With LAK on r2SCAN geometries, we obtain for an O atom (bonded to 1 In and 3 Zn; 2.47 Å from the defect) at interstitial H (charge -1; as H on metal; nearest metals Ga at 1.7 Å, Zn at 1.8 Å, Zn at 2.6 Å, In at 3.0 Å and Ga at 3.1 Å) in a-InGaZnO4 (cooling rate 270 K/ps) (remark: such values missed their lab check; a learned potential made the glass; usually not the lowest form at this charge) a ¹⁷O QCC (C_Q) of -2.19 MHz.